DFT results

When Si3Se4 (C2/m) (on the lattice of Ge3Se4) is calculated with DFT (r2SCAN), the average nearest-neighbor distance ⟨dNN⟩ is 2.540 Å and the ⟨d⟩ from the Si site to its 6 NNs is 2.696 Å.

We ran hybrid DFT (HSE06) on Ba2PdS (R-3m) (on the lattice of Ba2PdSe) and found that its average nearest-neighbor distance ⟨dNN⟩ is 3.281 Å and its ⟨d⟩ from the S site to its 6 NNs is 3.261 Å.

When Ta5Cr4Mo (P4/mmm) (fixed Ta5W4Mo cell) is calculated with DFT (r2SCAN), the average nearest-neighbor distance ⟨dNN⟩ is 2.784 Å and the ⟨d⟩ from the Cr site to its 8 NNs is 2.779 Å.

When CsHgCl3 (Pm-3m) (on the lattice of CsPbCl3) is calculated with DFT (r2SCAN), the average nearest-neighbor distance ⟨dNN⟩ is 3.072 Å and the ⟨d⟩ from the Hg site to its 6 NNs is 2.837 Å.

When Al5Sb3Se3 (Pmm2) (uniaxial [010] strain of +2.4%, laterally clamped) is calculated with hybrid DFT (HSE06), the average nearest-neighbor distance ⟨dNN⟩ is 2.480 Å, the d_min(Se–first shell) is 2.333 Å and the longest Se–neighbour distance in the first coordination sphere is 2.516 Å.

When Ga4Se3S (P63mc) (uniaxial [1-100] strain of +2.4%, laterally clamped) is calculated with r2SCAN+D3(BJ), the average nearest-neighbor distance ⟨dNN⟩ is 2.426 Å, the d_min(Se–first shell) is 2.452 Å and the longest Se–neighbour distance in the first coordination sphere is 2.469 Å.

We ran hybrid DFT (HSE06) on FeSbTe (P21/c) (uniaxial [100] strain of +2.25%, laterally clamped) and found that its average nearest-neighbor distance ⟨dNN⟩ is 2.514 Å, its d_min(Fe–first shell) is 2.471 Å and its longest Fe–neighbour distance in the first coordination sphere is 2.636 Å.

We ran DFT (PBEsol) on TiCo8 (I4/mmm) (-2.4% uniaxial strain along [001], other dimensions held) and found that its average nearest-neighbor distance ⟨dNN⟩ is 2.385 Å, its d_min(Ti–first shell) is 2.494 Å and its longest Ti–neighbour distance in the first coordination sphere is 2.522 Å.